According to r2SCAN+rVV10, Au2AgGeTe4 (I-42m, #121) has an Ag 4d orbital occupancy per atom of 9.8, a band center ε_4d − E_F of occupied Ag states of -4.30 eV, an Au 5d orbital occupancy per atom of 9.7, a band center ε_5d − E_F of occupied Au states of -4.16 eV, a Ge 4s orbital occupancy per atom of 1.5 and a band center ε_4s − E_F of occupied Ge states of -9.37 eV.